Ni6Se (R-3m) was studied in SevenNet-0 (machine-learned potential) (remark: without LO-TO splitting), where its highest zone-center phonon equals 270 cm⁻¹. ordered Ga0.25Al0.75P (Pmm2) (under biaxial strain of +1.5% in the (100) plane) was studied in GAM (remark: without LO-TO splitting), where its highest zone-center phonon equals 423 cm⁻¹. Within PET-OMAD-S+D3(BJ) (machine-learned potential), InAl4Sb4As (I-4) (remark: without LO-TO splitting) is found to have a highest zone-center phonon of 336 cm⁻¹. FeNi5 (C2/m) was studied in EAM (force field) (remark: without LO-TO splitting), where its highest zone-center phonon equals 314 cm⁻¹. Cd3HgZnS5 (R3m) was studied in SevenNet-0 (machine-learned potential) (remark: without LO-TO splitting), where its highest zone-center phonon equals 297 cm⁻¹. Within MACE-MPA-0+D3(BJ) (machine-learned potential), Sc2LiAgS4 (Ima2) (remark: without LO-TO splitting) is found to have a highest zone-center phonon of 398 cm⁻¹. Ti2CdI4 (C2/m) was studied in PBEsol (remark: without LO-TO splitting), where its highest zone-center phonon equals 280 cm⁻¹. Y2AuCd (Fm-3m) was studied in PET-MAD-S 1.6 (machine-learned potential) (remark: without LO-TO splitting), where its highest zone-center phonon equals 153 cm⁻¹. Within PET-OMAD-S (machine-learned potential), La2Pt3Hg3 (Amm2) (remark: without LO-TO splitting) is found to have a highest zone-center phonon of 142 cm⁻¹. SrCaNI (P63mc) was studied in PBEsol (remark: without LO-TO splitting), where its highest zone-center phonon equals 438 cm⁻¹. Within PBEsol, BaFCl (P4/nmm) (remark: without LO-TO splitting) is found to have a highest zone-center phonon of 283 cm⁻¹. Within PBEsol, CrFe2Pd (Fm-3m) (remark: not the ground state; doubtful; without LO-TO splitting) is found to have a highest zone-center phonon of 200 cm⁻¹. Within MACE-MPA-0 (machine-learned potential), TaRuFeAl (F-43m) (remark: without LO-TO splitting) is found to have a highest zone-center phonon of 313 cm⁻¹. Within PBEsol, CaB2Se4 (I4/m) (remark: without LO-TO splitting) is found to have a highest zone-center phonon of 702 cm⁻¹. Within SevenNet-0 (machine-learned potential), Mn2Fe2Co3 (R3m) (remark: without LO-TO splitting) is found to have a highest zone-center phonon of 440 cm⁻¹. CaLa5S8 (I-4) was studied in PBEsol (remark: without LO-TO splitting), where its highest zone-center phonon equals 275 cm⁻¹. Within PBEsol, Ba2SrMoO6 (Fm-3m) (remark: without LO-TO splitting) is found to have a highest zone-center phonon of 816 cm⁻¹. Within PET-OMat-S+D3(BJ) (machine-learned potential), ordered ZnSe0.125Te0.875 (Pmm2) (remark: without LO-TO splitting) is found to have a highest zone-center phonon of 208 cm⁻¹. SrCaFeH6 (F-43m) was studied in MACE-MPA-0 (machine-learned potential) (remark: without LO-TO splitting), where its highest zone-center phonon equals 1721 cm⁻¹. Within PBEsol, La4RuNi3 (Pmm2) (remark: without LO-TO splitting) is found to have a highest zone-center phonon of 151 cm⁻¹. Within MACE-MPA-0 (machine-learned potential), TiTaNiSi3 (Amm2) (remark: without LO-TO splitting) is found to have a highest zone-center phonon of 419 cm⁻¹. Within PBEsol, Cr2Mo5 (C2/m) (remark: without LO-TO splitting) is found to have a highest zone-center phonon of 279 cm⁻¹. FeMnPtAu5 (Pmm2) was studied in PET-OMat-S (machine-learned potential) (remark: without LO-TO splitting), where its highest zone-center phonon equals 178 cm⁻¹. Within PBEsol, Zr4C (Pm-3m) (remark: without LO-TO splitting) is found to have a highest zone-center phonon of 497 cm⁻¹. Within HSE06, MoZn4Cd2 (I4/mmm) (remark: without LO-TO splitting) is found to have a highest zone-center phonon of 223 cm⁻¹. Within rVV10, UO2H2 (R-3m) (remark: without LO-TO splitting) is found to have a highest zone-center phonon of 1151 cm⁻¹. LaOs2Ge2 (I4/mmm) was studied in r²SCAN (remark: without LO-TO splitting), where its highest zone-center phonon equals 265 cm⁻¹. Within LDA, BaLa2SnO6 (R-3) (remark: without LO-TO splitting) is found to have a highest zone-center phonon of 616 cm⁻¹. Within PET-OMat-S (machine-learned potential), PbCdZnSe3 (P3m1) (remark: without LO-TO splitting) is found to have a highest zone-center phonon of 189 cm⁻¹. Mg6S2SeTe3 (P3m1) was studied in SevenNet-l3i5 (machine-learned potential) (remark: without LO-TO splitting), where its highest zone-center phonon equals 347 cm⁻¹. SnVS3Se (Pm) was studied in rVV10 (remark: without LO-TO splitting), where its highest zone-center phonon equals 314 cm⁻¹. YOs3B2 (P6/mmm) was studied in HSE06 (remark: without LO-TO splitting), where its highest zone-center phonon equals 651 cm⁻¹.